Within OFR2, CsKNaUCl6 (space group F-43m) (remark: doubtful: the cell and its end members may not have kept one structure) is found to have a mixing energy relative to Cs2NaUCl6 and K2NaUCl6 in the Fm-3m structure of 0.591 meV/atom.